compound  space group  case  method  remark  result
HoAl3(BO3)4  R32  holes  HSE  The holes are so heavy that they may hop rather than move in bands, which the calculation assumes  S at carrier concentration 1e+18 cm⁻³ and T = 300 K 830 μV/K; S at carrier concentration 1e+19 cm⁻³ and T = 300 K 632 μV/K; S at carrier concentration 1e+20 cm⁻³ and T = 300 K 434 μV/K; S at carrier concentration 1e+21 cm⁻³ and T = 300 K 235 μV/K
WO2F2  #63  -  r2SCAN+rVV10  -  rms atomic displacement of tungsten per Cartesian direction at 0 K 0.028 angstrom; rms atomic displacement of oxygen per Cartesian direction at 0 K 0.059 angstrom; rms atomic displacement of fluorine per Cartesian direction at 0 K 0.062 angstrom
CoK2O2  #14  temperature: 300 K  r2SCAN+U  -  frequency at which the normalised accumulated lattice thermal conductivity reaches 50% 51 cm^-1; frequency at which the normalised accumulated lattice thermal conductivity reaches 90% 134 cm^-1
AmOBr  #129  -  r2SCAN+rVV10  -  vibrational free energy at 50 K 35 meV/atom; vibrational free energy at 100 K 30 meV/atom; vibrational free energy at 200 K 9 meV/atom; vibrational free energy at 298 K -22 meV/atom; vibrational free energy at 600 K -159 meV/atom; vibrational free energy at 1000 K -400 meV/atom